First-principles data

crystal & case & functional & remark & net number of Ir atoms deposited per unit area per cycle at 100 °C [atoms/nm²] \\
\hline
thermal ALD of iridium films on Ir(111) from IrCl3, with NH3 as the second reactant & doses: 10 Pa for 2 s then 100 Pa for 10 s, with 5 s purges & a mean-field microkinetic model on rev-vdW-DF2 (worse than guessing on published processes) & this model missed its lab check; no growth of Ir; that may be false, as this functional puts deposition too far uphill; not yet steady; growth may be false, as a reactant would probably just condense & 0.0064 \\